cyclo[CH2CH2CH2CHCH] adsorbed on Al/Cu-terminated η2-CuAl(001) (axes b < c < a) | optB88-vdW//rev-vdW-DF2 (remark: the same calculation in rev-vdW-DF2 missed its lab check on binding energies) | harmonic Gibbs free energy of adsorption at 10 Pa and 200 °C: -0.10 eV | harmonic Gibbs free energy of adsorption at 10 Pa and 300 °C: 0.17 eV | harmonic Gibbs free energy of adsorption at 10 Pa and 400 °C: 0.44 eV
CHCCCH adsorbed on the Ir(100) surface | rev-vdW-DF2 (remark: this method missed its lab check on binding energies) | harmonic Gibbs free energy of adsorption at 10 Pa and 200 °C: -3.80 eV | harmonic Gibbs free energy of adsorption at 10 Pa and 300 °C: -3.51 eV | harmonic Gibbs free energy of adsorption at 10 Pa and 400 °C: -3.22 eV